Computed values

formula  symmetry  system  method  remark  substitution energy [eV]
tetragonal InHF$_{2}$  No. 123  Zr replacing In, 1/8 substitution  r2SCAN  doubtful: it includes the strain energy of another functional's geometry  -3.7
orthorhombic MgCuP  No. 62  Cd replacing Cu, 1/8 substitution  r2SCAN  -  2.0
rhombohedral NaLiNb$_{2}$O$_{6}$  No. 146  F replacing O (4-fold site), 1/24 substitution  r2SCAN  -  0.1
SnSi7  P-43m  P substituting for Si (next to 4 Si), 1 in 28  r2SCAN+rVV10+SOC  doubtful: it includes the strain energy of another functional's geometry  0.4
monoclinic Sb$_{4}$AsPS$_{4}$  No. 8  Cl replacing S (site 4 of 4), 1/12 substitution  SevenNet-l3i5+D3(BJ) (machine-learned potential)  -  -0.5
CoNi2Si6  Immm  Cu substituting for Si (next to 2 Co and 2 Ni), 1 in 24  r2SCAN  -  0.8
trigonal AlBP$_{2}$  No. 156  Ge replacing B (site 3 of 3), 1/9 substitution  SCAN  doubtful: it includes the strain energy of another functional's geometry  0.3
rhombohedral RbCd$_{4}$As$_{3}$  No. 166  Si replacing As (8-fold site), 1/12 substitution  r2SCAN  doubtful: it includes the strain energy of another functional's geometry  1.4